{"compound": "Rb2TlUTe4", "space_group": "No. 10", "method": "r2SCAN+rVV10", "heat of formation [eV/atom]": -0.94}
{"compound": "HfGeS3", "space_group": "No. 62", "method": "r2SCAN + spin-orbit coupling", "SOC-induced valence-band spin splitting [meV]": 0.00, "spin-splitting coefficient α_VB [eV Å]": 0.00, "spin-splitting energy ΔE (CB) [meV]": 0.00, "linear spin-splitting coefficient of the conduction band [eV Å]": 0.00}